Calculated properties

As measured, AlN (P63mc) has a shear modulus of 131 GPa (ceramic, average over several tests, plate impact tests). As measured, AlN (hexagonal, P63mc) has a Young's modulus of 350 GPa (ceramic). AlN (I-43d, No. 220) was studied in r2SCAN, where its shear modulus of elasticity equals 121 GPa and its E-modulus equals 305 GPa.

PtSSi (P213, No. 198) was studied in HSE06, where its min[E_CB2(k) − E_CB1(k)] for k near the CBM (HSE06, up to 5 eV) equals 0.12 eV and its limited electron density-of-states effective mass (HSE06) equals 6.17 mₑ.

Within r2SCAN, Ba2Hf7O16 (R-3) is found to have a lattice thermal conductivity along the a axis at 300 K from the Boltzmann transport equation with r2SCAN of 3.89 W m-1 K-1, a BTE-calculated b-direction phonon thermal conductivity κph at 300 K in r2SCAN of 3.89 W m-1 K-1, a phonon thermal conductivity along the c axis at 300 K from r2SCAN Boltzmann transport calculations of 6.12 W m-1 K-1, a thermal-conductivity-weighted median phonon mean free path at 300 K from r2SCAN BTE calculations of 28.1 nm, an average LTC at 300 K excluding isotope scattering, from r2SCAN Boltzmann transport calculations of 4.64 W m-1 K-1 and a τ_4ph⁻¹/τ_tot⁻¹ for heat-carrying modes (r2SCAN-BTE, T = 300 K) of 8.0 %.

Within r2SCAN, the (1 1 2) CaCo2Ni2 surface (I4/mmm, No. 139) is found to have a work function of 3.87 eV.